{"compound": "LaYZr2O7", "space_group": "Imma", "system": "holes in the valence band", "method": "HSE06 + spin-orbit coupling", "maximum power factor per unit relaxation time (PF/τ) at 300 K [×10¹⁰ W/(m K² s)]": 30, "maximum power factor per unit relaxation time (PF/τ) at 600 K [×10¹⁰ W/(m K² s)]": 37, "maximum power factor per unit relaxation time (PF/τ) at 900 K [×10¹⁰ W/(m K² s)]": 36}
{"compound": "ScNbS4", "space_group": "C2/m", "system": "free carriers (electrons)", "method": "HSE06 + spin-orbit coupling", "maximum power factor per unit relaxation time (PF/τ) at 300 K [×10¹⁰ W/(m K² s)]": 9.4, "maximum power factor per unit relaxation time (PF/τ) at 600 K [×10¹⁰ W/(m K² s)]": 28, "maximum power factor per unit relaxation time (PF/τ) at 900 K [×10¹⁰ W/(m K² s)]": 45}
{"compound": "Cd3Se2S", "space_group": "Cc", "system": "electrons", "method": "r2SCAN + spin-orbit coupling", "maximum power factor per unit relaxation time (PF/τ) at 300 K [×10¹⁰ W/(m K² s)]": 1.3, "maximum power factor per unit relaxation time (PF/τ) at 600 K [×10¹⁰ W/(m K² s)]": 3.7, "maximum power factor per unit relaxation time (PF/τ) at 900 K [×10¹⁰ W/(m K² s)]": 6.6}
{"compound": "Na4TiO4", "space_group": "P-1", "system": "electrons", "method": "r2SCAN + spin-orbit coupling", "maximum power factor per unit relaxation time (PF/τ) at 300 K [×10¹⁰ W/(m K² s)]": 3.3, "maximum power factor per unit relaxation time (PF/τ) at 600 K [×10¹⁰ W/(m K² s)]": 9.3, "maximum power factor per unit relaxation time (PF/τ) at 900 K [×10¹⁰ W/(m K² s)]": 17}
{"compound": "ordered In0.875Ga0.125P", "space_group": "F-43m", "system": "free carriers (electrons)", "method": "r2SCAN + spin-orbit coupling", "(S²σ/τ)_max at T = 900 K subject to abs(S) ≥ 100 μV/K [×10¹⁰ W/(m K² s)]": 5.8}
{"compound": "Sc2TiO5", "space_group": "Cmcm", "system": "free carriers (electrons)", "method": "HSE06 + spin-orbit coupling", "maximum power factor per unit relaxation time (PF/τ) at 300 K [×10¹⁰ W/(m K² s)]": 25, "maximum power factor per unit relaxation time (PF/τ) at 600 K [×10¹⁰ W/(m K² s)]": 33, "maximum power factor per unit relaxation time (PF/τ) at 900 K [×10¹⁰ W/(m K² s)]": 32}
{"compound": "CuZn3InS5", "space_group": "P1", "system": "holes in the valence band", "method": "r2SCAN + spin-orbit coupling", "remark": "The undoped crystal's own electrons and holes change the coefficient by 10 μV/K or more up to 10¹⁸ per cm³ at 900 K, and the second set's often at heavier doping and lower temperature too. Those values hang on the gap, and on giving electrons and holes the same relaxation time. r2SCAN usually makes a gap too narrow. HSE06 gives these bands a gap of 2.18 eV", "maximum power factor per unit relaxation time (PF/τ) at 300 K [×10¹⁰ W/(m K² s)]": 6.9, "maximum power factor per unit relaxation time (PF/τ) at 600 K [×10¹⁰ W/(m K² s)]": 15, "maximum power factor per unit relaxation time (PF/τ) at 900 K [×10¹⁰ W/(m K² s)]": 17}
{"compound": "Ba2Sr3CaMg2Si4O16", "space_group": "Pm", "system": "free carriers (electrons)", "method": "HSE06 + spin-orbit coupling", "maximum power factor per unit relaxation time (PF/τ) at 300 K [×10¹⁰ W/(m K² s)]": 2.7, "maximum power factor per unit relaxation time (PF/τ) at 600 K [×10¹⁰ W/(m K² s)]": 8.3, "maximum power factor per unit relaxation time (PF/τ) at 900 K [×10¹⁰ W/(m K² s)]": 16}
{"compound": "La4Te3S4", "space_group": "C2/m", "system": "holes in the valence band", "method": "r2SCAN + spin-orbit coupling", "maximum power factor per unit relaxation time (PF/τ) at 300 K [×10¹⁰ W/(m K² s)]": 12, "maximum power factor per unit relaxation time (PF/τ) at 600 K [×10¹⁰ W/(m K² s)]": 12, "maximum power factor per unit relaxation time (PF/τ) at 900 K [×10¹⁰ W/(m K² s)]": 11}
{"compound": "Ag3TaTe2Se2", "space_group": "Cmm2", "system": "electrons", "method": "r2SCAN + spin-orbit coupling", "maximum power factor per unit relaxation time (PF/τ) at 300 K [×10¹⁰ W/(m K² s)]": 12, "maximum power factor per unit relaxation time (PF/τ) at 600 K [×10¹⁰ W/(m K² s)]": 19, "maximum power factor per unit relaxation time (PF/τ) at 900 K [×10¹⁰ W/(m K² s)]": 20}
{"compound": "YAgCr2O8", "space_group": "I-4", "system": "holes in the valence band", "method": "r2SCAN + spin-orbit coupling", "remark": "The undoped crystal's own electrons and holes change the coefficient by 10 μV/K or more up to 10¹⁸ per cm³ at 900 K, and the second set's often at heavier doping and lower temperature too. Those values hang on the gap, and on giving electrons and holes the same relaxation time. r2SCAN usually makes a gap too narrow. HSE06 gives these bands a gap of 2.37 eV; The holes are so heavy that they may hop rather than move in bands, which the calculation assumes", "maximum power factor per unit relaxation time (PF/τ) at 300 K [×10¹⁰ W/(m K² s)]": 10, "maximum power factor per unit relaxation time (PF/τ) at 600 K [×10¹⁰ W/(m K² s)]": 12, "maximum power factor per unit relaxation time (PF/τ) at 900 K [×10¹⁰ W/(m K² s)]": 11}
{"compound": "LiBa2ReN4", "space_group": "P2_1/m", "system": "holes in the valence band", "method": "HSE06 + spin-orbit coupling", "maximum power factor per unit relaxation time (PF/τ) at 300 K [×10¹⁰ W/(m K² s)]": 11, "maximum power factor per unit relaxation time (PF/τ) at 600 K [×10¹⁰ W/(m K² s)]": 16, "maximum power factor per unit relaxation time (PF/τ) at 900 K [×10¹⁰ W/(m K² s)]": 17}
{"compound": "ThAgPO", "space_group": "P4/nmm", "system": "holes in the valence band", "method": "r2SCAN + spin-orbit coupling", "remark": "The undoped crystal's own electrons and holes change the coefficient by 10 μV/K or more up to 10¹⁸ per cm³ at 300 K, up to 10¹⁹ at 600 K and up to 10¹⁹ at 900 K, and the second set's often at heavier doping and lower temperature too. Those values hang on the gap, and on giving electrons and holes the same relaxation time. r2SCAN usually makes a gap too narrow. HSE06 gives these bands a gap of 0.30 eV", "maximum power factor per unit relaxation time (PF/τ) at 300 K [×10¹⁰ W/(m K² s)]": 3.8, "maximum power factor per unit relaxation time (PF/τ) at 600 K [×10¹⁰ W/(m K² s)]": 12, "maximum power factor per unit relaxation time (PF/τ) at 900 K [×10¹⁰ W/(m K² s)]": 23}
{"compound": "LiSi", "space_group": "I41/a", "system": "holes", "method": "r2SCAN + spin-orbit coupling", "remark": "The undoped crystal's own electrons and holes change the coefficient by 10 μV/K or more up to 10¹⁹ per cm³ at 300 K, up to 10²⁰ at 600 K and up to 10²⁰ at 900 K, and the second set's often at heavier doping and lower temperature too. Those values, of which some even have their sign reversed, hang on the gap, and on giving electrons and holes the same relaxation time. r2SCAN usually makes a gap too narrow. HSE06 gives these bands a gap of 0.23 eV", "maximum power factor per unit relaxation time (PF/τ) at 300 K [×10¹⁰ W/(m K² s)]": 9.2, "maximum power factor per unit relaxation time (PF/τ) at 600 K [×10¹⁰ W/(m K² s)]": 27, "maximum power factor per unit relaxation time (PF/τ) at 900 K [×10¹⁰ W/(m K² s)]": 51}
{"compound": "BiOSe", "space_group": "I4/mmm", "system": "electrons", "method": "HSE06 + spin-orbit coupling", "maximum power factor per unit relaxation time (PF/τ) at 300 K [×10¹⁰ W/(m K² s)]": 11, "maximum power factor per unit relaxation time (PF/τ) at 600 K [×10¹⁰ W/(m K² s)]": 33, "maximum power factor per unit relaxation time (PF/τ) at 900 K [×10¹⁰ W/(m K² s)]": 57}
{"compound": "Ta2O5", "space_group": "Cm", "system": "holes in the valence band", "method": "r2SCAN + spin-orbit coupling", "maximum power factor per unit relaxation time (PF/τ) at 300 K [×10¹⁰ W/(m K² s)]": 14, "maximum power factor per unit relaxation time (PF/τ) at 600 K [×10¹⁰ W/(m K² s)]": 24, "maximum power factor per unit relaxation time (PF/τ) at 900 K [×10¹⁰ W/(m K² s)]": 27}
{"compound": "Ca2(BO3)Cl", "space_group": "P2_1/c", "system": "holes in the valence band", "method": "HSE06 + spin-orbit coupling", "remark": "The holes are so heavy that they may hop rather than move in bands, which the calculation assumes", "maximum power factor per unit relaxation time (PF/τ) at 300 K [×10¹⁰ W/(m K² s)]": 9.4, "maximum power factor per unit relaxation time (PF/τ) at 600 K [×10¹⁰ W/(m K² s)]": 12, "maximum power factor per unit relaxation time (PF/τ) at 900 K [×10¹⁰ W/(m K² s)]": 12}
{"compound": "half-Heusler TiNiSn", "space_group": "F-43m", "system": "holes in the valence band", "method": "r2SCAN + spin-orbit coupling", "remark": "The undoped crystal's own electrons and holes change the coefficient by 10 μV/K or more up to 10¹⁹ per cm³ at 600 K and up to 10²⁰ at 900 K, and the second set's often at heavier doping and lower temperature too. Those values, of which some even have their sign reversed, hang on the gap, and on giving electrons and holes the same relaxation time. HSE06 gives these bands a gap of 0.60 eV", "maximum power factor per unit relaxation time (PF/τ) at 300 K [×10¹⁰ W/(m K² s)]": 23, "maximum power factor per unit relaxation time (PF/τ) at 600 K [×10¹⁰ W/(m K² s)]": 56, "maximum power factor per unit relaxation time (PF/τ) at 900 K [×10¹⁰ W/(m K² s)]": 86}
{"compound": "ordered In0.5Ga2.5As2", "space_group": "R3m", "system": "holes in the valence band", "method": "HSE06 + spin-orbit coupling", "maximum power factor per unit relaxation time (PF/τ) at 300 K [×10¹⁰ W/(m K² s)]": 0.073, "maximum power factor per unit relaxation time (PF/τ) at 600 K [×10¹⁰ W/(m K² s)]": 0.21, "maximum power factor per unit relaxation time (PF/τ) at 900 K [×10¹⁰ W/(m K² s)]": 0.28}
{"compound": "Te2Se", "space_group": "P63mc", "system": "electrons", "method": "r2SCAN + spin-orbit coupling", "remark": "The undoped crystal's own electrons and holes change the coefficient by 10 μV/K or more up to 10¹⁹ per cm³ at 600 K and up to 10²⁰ at 900 K, and the second set's often at heavier doping and lower temperature too. Those values hang on the gap, and on giving electrons and holes the same relaxation time. r2SCAN usually makes a gap too narrow. HSE06 gives these bands a gap of 0.41 eV", "(S²σ/τ)_max at T = 300 K subject to abs(S) ≥ 100 μV/K [×10¹⁰ W/(m K² s)]": 2.0}
{"compound": "SrNb6O16", "space_group": "Amm2", "system": "free carriers (electrons)", "method": "r2SCAN + spin-orbit coupling", "maximum power factor per unit relaxation time (PF/τ) at 300 K [×10¹⁰ W/(m K² s)]": 12, "maximum power factor per unit relaxation time (PF/τ) at 600 K [×10¹⁰ W/(m K² s)]": 23, "maximum power factor per unit relaxation time (PF/τ) at 900 K [×10¹⁰ W/(m K² s)]": 36}
{"compound": "Ca4SbAsO", "space_group": "I4mm", "system": "holes in the valence band", "method": "r2SCAN + spin-orbit coupling", "(S²σ/τ)_max at T = 300 K subject to abs(S) ≥ 100 μV/K [×10¹⁰ W/(m K² s)]": 4.7}
{"compound": "Sc2SiO5", "space_group": "I4_1/amd", "system": "holes in the valence band", "method": "r2SCAN + spin-orbit coupling", "maximum power factor per unit relaxation time (PF/τ) at 300 K [×10¹⁰ W/(m K² s)]": 27, "maximum power factor per unit relaxation time (PF/τ) at 600 K [×10¹⁰ W/(m K² s)]": 46, "maximum power factor per unit relaxation time (PF/τ) at 900 K [×10¹⁰ W/(m K² s)]": 52}
{"compound": "IrSiTe", "space_group": "P21/c", "system": "holes", "method": "HSE06 + spin-orbit coupling", "maximum power factor per unit relaxation time (PF/τ) at 300 K [×10¹⁰ W/(m K² s)]": 25, "maximum power factor per unit relaxation time (PF/τ) at 600 K [×10¹⁰ W/(m K² s)]": 62, "maximum power factor per unit relaxation time (PF/τ) at 900 K [×10¹⁰ W/(m K² s)]": 89}